Within DFT (LDA), a (1 0 0) slab of FeHf4 (space group I4/m, No. 87) (7.7-Å-thick slab) is found to have a magnetization M of 0.0 Bohr magnetons per atom.

DyNbO4 (space group C2/c, No. 15) was studied in DFT (r2SCAN), where its magnetization M equals 0.8 Bohr magnetons per atom.

Within hybrid DFT (HSE06), a (11-20) slab of CrKSeTe (space group R3m, No. 160) (7.9-Å-thick slab) is found to have a magnetization M of 0.8 Bohr magnetons per atom.

MnCoPd2Ni8 (space group P-1) was studied in DFT (PBEsol), where its magnetization M equals 0.9 Bohr magnetons per atom.